Calculated properties

FrAu3Se2 [P-3m1] was studied in HSE06 hybrid DFT (remark: doubtful: it relaxed to a cell whose proportions differ from the given one's by over 8%), where its calculated largest eigenvalue gap in the neighborhood of the Fermi level equals 3.020 eV and its calculated E_LUMO − E_HOMO equals 3.020 eV.
the Y₄AuAl₃ (110) surface [P4/mmm] (5.0 Å film) was studied in HSE06 hybrid DFT, where its work function Φ equals 3.2 eV.
Within r2SCAN meta-GGA, H₂CuSe₂O₆ [P2₁/c] (remark: not the ground state) is found to have a largest local magnetic moment (spin contribution) of 0.701 μB.
Within r2SCAN meta-GGA, a neutral Cl-on-Cu antisite defect (Cl_Cu) (4-fold site) in rubidium copper trichloride (RbCuCl₃) [I4/mmm] (30-atom cell) is found to have a mean radial shift ⟨Δr⟩ of the defect's first neighbours (negative if inward) of 0.231 Å and a max. displacement of host atoms of 0.628 Å.
The (010) surface of Ta2W4Mo [Cm] (9.0 Å film) was studied in vdW-DF-C09, where its average DOS within approximately ±0.2 eV of the Fermi level equals 0.753 states/eV per atom.
A substitutional Pt impurity at the Rh site (Pt_Rh) in Mg₂NbRh₄In [P4/mmm] (1 in 16) was studied in r2SCAN meta-GGA, where its a-axis lattice constant equals 4.383 Å, its unit-cell edge length c equals 6.442 Å, its average bond length at the dopant site (14 nearest neighbors) equals 2.910 Å and its ΔV_atom/V_atom equals 0.459 %.
Within DFT (PBEsol), the UGeTe (100) surface [I4/mmm] (8.1 Å film) is found to have a calculated band gap of 0.0 eV.
Within DFT-LDA, the (100) surface of Ag4Cu [Cmcm] (5.9 Å film) is found to have a work function Φ of 4.5 eV.
Sn substituting for As in Cu3AsS4 [P-43m] (1 in 4) was studied in HSE06 hybrid DFT (remark: doubtful: it includes the strain energy of another functional's geometry), where its substitution energy equals -1.1 eV.
Within TASK, Sc₇RuN₈ [Fmmm] (close pair) is found to have an average DOS within approximately ±0.4 eV of the Fermi level of 0.160 states/eV per atom, a spin polarisation of the electronic states near the Fermi level of -55.47 %, a total magnetic moment per cell of 1.993 μB and a largest local magnetic moment (spin contribution) of 0.784 μB.
Within HSE06 hybrid DFT, a substitutional S impurity at the O site (S_O) (6-fold site) in Sr₆NbO₈ [I4/mmm] (1 in 16) is found to have an average DOS within approximately ±0.4 eV of the Fermi level of 0.246 states/eV per atom.
Ge substituting for As (site 6 of 6) in AlBAs2 [P1] (1 in 24) was studied in r2SCAN meta-GGA, where its a-axis lattice constant equals 3.640 Å, its cell length b equals 6.571 Å, its unit-cell edge length c equals 9.697 Å, its average bond length at the dopant site (4 nearest neighbors) equals 2.297 Å and its ΔV_atom/V_atom equals -0.168 %.
A substitutional P impurity at the O site (P_O) (site 1 of 3) in a sheet of SnI₂O₆F₂ (1 in 18) was studied in r²SCAN+rVV10 (remark: doubtful), where its EA equals 4.7 eV.
Within r2SCAN meta-GGA, Fe₄Pt₃Ni₅ [P4/mmm] is found to have an average DOS within approximately ±0.4 eV of the Fermi level of 0.786 states/eV per atom, a spin polarisation of the electronic states near the Fermi level of -64.01 % and a largest local magnetic moment (spin contribution) of 3.136 μB.
Within DFT (PBEsol), a substitutional Mg impurity at the Y site (Mg_Y) in YHOS [P2₁/m] (1 in 8) is found to have a substitution energy of 4.2 eV.
HfIrRhSn [I4̄m2] was studied in r²SCAN+SOC (remark: doubtful: the average over energy may be far from the value at the Fermi level itself, and can even change the other way), where its average DOS within approximately ±0.4 eV of the Fermi level equals 0.405 states/eV per atom.